First-principles data

formula; method; remark; result
Rh(111) deposited on Li2SiO3(100); r2SCAN+rVV10; this method failed a lab check: a work of adhesion's change between two substrates; "W_sep 0.57 J m⁻²; W_adh (upper limit 2 × metal surface energy) 0.57 J m⁻²; equilibrium wetting angle θeq 142 degrees"
cubic ZnS(110) deposited on rhombohedral CaCO3(21-34); r2SCAN+rVV10 with HSE06 band edges; -; "VBO (ZnS − CaCO3) 1.90 eV; CBO (ZnS − CaCO3) -1.83 eV"